First-principles data

According to r²SCAN, Pa₂O₄F (space group R-3m, No. 166) has a 2p orbital population per F atom (occupied states) of 5.4 and an occupied F 2p band centre relative to EF of -7.03 eV. At the r²SCAN level, EuPdIn₄ (space group Cmcm, No. 63) shows a 5d orbital population per Eu atom (occupied states) of 1.8, an occupied Eu 5d band centre relative to EF of -2.64 eV, a 4f orbital population per Eu atom (occupied states) of 6.8, an occupied Eu 4f band centre relative to EF of -0.43 eV, a 4d orbital population per Pd atom (occupied states) of 9.3 and an occupied Pd 4d band centre relative to EF of -3.42 eV.